With r2SCAN, we obtain for a Ga vacancy near the interface of HfO2 on GaN(0001) (6.1 Å into the GaN from interface 1, the Ga face, (0001), of GaN against HfO2, at a site bonded to 4 N) (remark: one site in one model; not converged with the cell's size; an unsure charge correction; the same calculation in HSE06 missed its lab check) a defect effective U parameter centered on charge state -1 of 0.20 eV and a defect effective U parameter centered on charge state -2 of 0.04 eV.
With HSE06 on r²SCAN geometries, we obtain for an O atom (bonded to 4 Zn; 3.28 Å from the defect) at an O vacancy (charge +2; the missing O was bonded to 2 In and 2 Zn; nearest metals Zn at 2.3 Å, Zn at 2.3 Å, In at 2.7 Å, In at 3.0 Å and Zn at 3.0 Å) in In-Zn-O in the amorphous phase (In:Zn at. ratio 1:2) (remark: such values missed their lab check; a learned potential made the glass) an oxygen-17 quadrupolar coupling C_Q of -3.38 MHz.
Calculations on O_C at the perfect screw dislocation in SiC in F$\bar{4}$3m, #216 (Burgers vector 1/2⟨110⟩, line along ⟨110⟩, core structure: glide set, reconstructed with a double period, one defect per 12.3 Å of line) with HSE06 on r²SCAN geometries (remark: the same calculation in r2SCAN missed its lab check in Si) yield a defect–dislocation binding energy at E$_F$ = E$_V$ + 0.49 eV, positive for attraction of 1.87 eV and a defect–dislocation binding energy at E$_F$ = E$_V$ + 2.23 eV, positive for attraction of 3.23 eV.
Calculations on the wet-etch step in which aqueous OH⁻ breaks the Ge-O bond of the SiGe oxide model Ge(OH)$_2$F-OSiH$_3$ (associative pathway, 3 additional explicit waters, etchant concentration 1 mol/L) with PBE0-D3(BJ)/SMD//B3LYP-D4 (remark: this method missed its lab check; no saddle was found, so a constrained structure stands in for it; in ωB97M-V/SMD it lies below a neighboring minimum, so is no barrier from that side) yield a G(TS1) − G(separated reactants) for Ge–O formation at 25 °C of -3.0 kJ/mol.
With r²SCAN+rVV10//rev-vdW-DF2, we obtain for the elementary step SiH$_2$Cl$_2$(ads) → SiH$_2$Cl(ads) + Cl(ads) on CO-precovered (5.7 nm⁻²) δ-Ni$_2$Si(100) with Ni termination, indexed in the b < a < c setting (A = 1.05 nm²) (remark: the same calculation in rev-vdW-DF2 missed its lab check on clean surfaces' barriers; the layer rearranges into a higher form than its reference, and a lower one may exist; an adsorbed state may be short-lived; the barrier may be too high, as the path starts above the reactants' lowest state; the saddle has no imaginary mode on a rigid slab; the barrier may be too low, as DFT didn't follow the whole path) a reaction barrier measured from the adsorbed reactant of 1.09 eV.
With harmonic transition-state theory on optB88-vdW//rev-vdW-DF2, we obtain for the reaction H2O* → OH* + H* on Mo(321) precovered with 3.0 (CH3)3CN per nm² (1.67 nm² cell) (remark: the same calculation in rev-vdW-DF2 missed its lab check on clean surfaces' barriers; the layer has a lower arrangement that the search missed; counts from the reactant's rearranged layer; the top may be too high, as its layer is in a higher form than the reactant's; the search may have missed a lower arrangement of the layer; any barrier to entering the layer is left out) a log10 of the reactive sticking coefficient at 300 °C, neglecting site blocking by the layer of 0.0.
With rev-vdW-DF2, we obtain for a 4-layer stack of InSe in AbbA CaaC AccA CaaC stacking (sites lettered from the bottom, anions in capitals) (remark: not checked against measurements; sensitive to the choice of valence shells) a binding energy per pair of adjacent layers of 15.62 meV/Å².
With B3LYP-D4/C-PCM, we obtain for the intermediate in the aqueous cleavage of the Si-Si bond of SiF3-SiH2SiH3 (a cluster model of silicon) by water (3 further explicit waters, in pure water, associative path; at this point: adduct) an interatomic distance r(Si-Si) for the bond to the departing group of 2.345 Å, a Si–O distance to the incoming group of 1.695 Å and a new bond–leaving group bond angle of 122 °.
With ωB97M-V//r²SCAN+rVV10, we obtain for the reaction Zn* + 2 F* + 2 HCl(g) → Zn vacancy + ZnCl2(g) + 2 HF(g) at a top Zn atom (originally bonded to 5 F) on ZnF2(101) (1.32 nm² cell) (remark: r2SCAN+rVV10 missed its lab check on which materials etch) an overall reaction energy per removed atom of 2.25 eV.
Calculations on a Si atom (bonded to 3 O at 1.60 to 1.62 Å and 1 Si at 2.37 Å; 1.3 Å from the defect's centre; 4.1 Å into the amorphous SiO2 from the interface) at an O vacancy (charge 0; 3.1 Å into the amorphous SiO2 from the interface) in a stack of amorphous Al2O3 on amorphous SiO2 with PBEsol ΔSCF on HSE06 geometries (remark: atoms' shifts narrowly missed their lab check; one small model of the interface; the frozen core made Si's shifts 12% too large in test molecules) yield a Si 2p CLS vs. mean BE inside defect-free a-SiO$_2$ of -0.63 eV, a ΔE$_{init}$(Si 2p) relative to the mean binding energy inside defect-free a-SiO$_2$ of -0.13 eV and a final-state contribution to the Si 2p core-level shift relative to the mean line inside defect-free amorphous SiO$_2$ of -0.50 eV.
With optB88-vdW//rev-vdW-DF2, we obtain for SiH$_4$/Si-terminated NbSi$_2$(10$\bar{1}$2) with an Cl precoverage of 9.1 nm⁻² (A = 1.53 nm²) (remark: the same calculation in rev-vdW-DF2 missed its lab check on clean surfaces; the surface itself rearranges; an adsorbed state may be short-lived; the layer has a lower arrangement that the search missed; the search may have missed a lower arrangement of the layer; may include a further rebuilding of the surface) a chemisorption or physisorption energy (negative if bound) of -0.34 eV.
With ωB97M-V/SMD//B3LYP-D4, we obtain for the third intermediate along the aqueous HF$_2$⁻ etching pathway of SiO$_2$, modeled as Si-O bond cleavage in the SiF$_3$-OSi(OH)$_3$ cluster (1 further explicit water, etchant at 1 mol/L, associative path; at this point: adduct) a WBI(Si–O_leaving) of 0.35, a central Si atomic charge (IAO) of 2.02 e and an IAO charge on the leaving O of -0.85 e.
With RPBE on rescaled r²SCAN geometries, we obtain for a freestanding (100) thin film (t = 1.1 nm) of CuAl$_2$ in I4/mcm, #140 ([010] transport at 300 K, 11-atomic-layer slab with two Al-terminated surfaces, each cleaved 1.09 Å above the underlying Al layer, top side carrying an ordered N adlayer of 3.5 × 10¹⁴ atoms/cm²) (remark: not checked against measurements; partly reconstructed from the ideal cut) a ballistic conductance per unit width G/W of 8.72 G₀/nm, an area-normalized ballistic conductance of 0.603 ×10¹⁵ S/m², a ballistic conductance per unit area normalised by its bulk value of 0.639, a conductivity ratio σ/σ$_{bulk}$ assuming equal, constant relaxation times of 0.334 and a ballistic conductance ratio G/G$_{clean}$ (same crystallographic direction) of 0.684.
Calculations on an added Na atom in a-GeS$_2$ (Fermi level in the centre of the gap) with DD-PBE0 on r²SCAN geometries (remark: not checked against measurements; a learned potential made the glass; the cell was lower at charge 0, which isn't counted; the guest binds to a flaw of the glass in some cells) yield a preferred charge state of 1 e.
With PBE0-D3(BJ)//ωB97X-D3(BJ), we obtain for the gas-phase dissociative electron attachment e⁻ + TeCl(OSiMe3) → Te(OSiMe3) + Cl⁻ (remark: not checked against measurements) a thermochemical threshold E$_{th}$(0 K) of -0.78 eV.
Calculations on the reaction Al(dmap)I2* → Al(dmap)I* + I* on Al/Cu-terminated η2-CuAl(001) (axes b < c < a) (dmap: 1-dimethylamino-2-propoxide) with harmonic transition-state theory on optB88-vdW//rev-vdW-DF2 (remark: the same calculation in rev-vdW-DF2 missed its lab check on barriers) yield a log10 k$_{fwd}$ (s⁻¹) at 200 °C of 10.5, a log10 k$_{fwd}$ (s⁻¹) at 300 °C of 10.9, a log10 k$_{fwd}$ (s⁻¹) at 400 °C of 11.2, a common logarithm of the rate constant of the back reaction in s⁻¹ per site, at 300 °C and unit coverages of 7.8 and a log₁₀ of the surface reaction probability per collision from the gas phase at 300 °C of 0.0.
With HSE06 on r²SCAN+rVV10 geometries, we obtain for Be-substituted wurtzite ZnO (8.33% cation-site substitution) ((0001)-oriented film at +1% biaxial strain, single Zn$_{44}$Be$_4$O$_{48}$ special quasirandom structure, lowest unconstrained polarization-switching path found for 48 formula units) (remark: not checked against measurements) a polarization reversal barrier of 50.9 meV per formula unit.
Calculations on a Ge-for-Al substitution paired with a C-for-N substitution in AlN (charge -1, spin 1/2, about Cs symmetry, nucleus: Al with 4 N at 1.85 to 1.91 Å, 3.16 Å from the atom with the most spin, mean of 2 alike) with DD-PBE0 on HSE06 geometries (remark: this charge is never the stable one) yield a ²⁷Al C$_Q$ of -2.85 MHz and a Voronoi atomic spin population ρ of 0.009 electrons.
Calculations on gaseous SbH2Ph (name: dihydrido(phenyl)antimony) with G0W0@ωB97X-D3(BJ)//ωB97X-D3(BJ) yield an E$_B$ of occupied level 1 (numbered from the HOMO, degenerate levels grouped) of 9.3 eV.
With HSE06, we obtain for an O vacancy in amorphous In-Ga-Zn oxide (In:Ga:Zn = 2:3:1) (174-atom sample no. 4) (remark: a learned potential made the glass; not checked against measurements; the RPA puts such levels lower in energy) a defect level +2/0 below E$_C$ (positive = below the CBM), with each charge state at its minimum-energy site of -0.11 eV.
Calculations on OH on GaN(0001) with 75% of the top-layer Ga atoms bonded to H (coverage 0.95 per nm², reacted: OH2 (with H from the surface, on Ga)) with HSE06-D3//r²SCAN+rVV10 (remark: not checked against measurements; the slab has an unscreened polarization field; other products may be lower) yield an energy of reactive adsorption from the gas phase, negative for exothermic adsorption of -3.03 eV.
Calculations on an O atom (in a molecule with no bond to the surface; bonded to H and O; donating an H bond to O; one of 2 alike) of intact adsorbed H2O2 on α-cristobalite SiO$_2$(101) surface with 2.4 OSi(CH3)3 and 2.4 OH groups per nm² (θ = 0.61 nm⁻²) with r²SCAN on r²SCAN+rVV10 geometries (remark: one of several forms of this termination; at best metastable, as a reacted form is lower; less sure, as electrons probably drifted into a level that the hole pulls down) yield an O Bader charge (core-hole state, incl. hole charge) of -0.37 e and a core-hole-induced increase in the adsorbate's Bader electron count (overestimates CT) of 0.24.
With HSE06, we obtain for oxygen vacancy near the interface of silicon (110) with SiO$_2$ (d = 2.4 Å from interface 1 into a-SiO$_2$, local coordination 2 × Si) (remark: one site in one model; one charge is only metastable; this method missed its lab check; includes rebonding) a mass-weighted displacement ΔQ between charge states +1 and 0 of 10.6 amu^½ Å.
With optB86b-vdW, we obtain for a parallel-aligned WS$_2$ bilayer undergoing in-plane interlayer translation from AbA BcB to AbA CaC registry (out-of-plane pressure of 8 GPa, stacking labeled bottom to top, anions in uppercase) (remark: not checked against measurements; this method probably binds layers somewhat too strongly) a potential energy barrier for sliding one layer over the other of 58.22 meV per unit cell and an areal sliding energy barrier of 6.697 meV/Å².